DFT (LDA) predicts that Ca3SiF2 (Cmcm, #63) has a V/N of 20 Å³ per atom. AM05 gives NbPt2Zn3 (P4/mmm, #123) an average DOS within approximately ±0.2 eV of the Fermi level of 0.325 states/eV per atom. optB88-vdW predicts that WAg2Cu (Pmmm, #47) has an enthalpy of formation of 0.6 eV per atom. WC gives Zr2Pt2PbSi (R3m) a theoretical bandgap of 0.9 eV. PET-MAD-S 1.6 (machine-learned potential) gives MoGaN2 (P3m1, #156) a V/N of 12 Å³ per atom. hybrid DFT (HSE06) gives NbHfAl (Imma, #74) an enthalpy of formation of 0.1 eV per atom. hybrid DFT (HSE06) gives HfMnCoRh (F-43m, #216) a lowest zone-center optical phonon frequency (negative if imaginary) of 167.0 1/cm. AM05+U predicts that HgZn3S2Se2 (P3m1, #156) has a m_e* of 0.11 m0.